{"formula": "HgGaSbTe", "sg": "Pmn21", "xc": "r2SCAN meta-GGA", "atomic volume [Å³ per atom]": 31.9}
{"formula": "ZnAlPS", "sg": "R3m", "xc": "r2SCAN meta-GGA", "atomic volume [Å³ per atom]": 20.1}
{"formula": "HfTa2Te6", "sg": "C2/m", "xc": "r2SCAN+D4", "atomic volume [Å³ per atom]": 28.6}
{"formula": "LaZnTl", "sg": "P63/mmc", "xc": "r2SCAN meta-GGA", "atomic volume [Å³ per atom]": 26.2}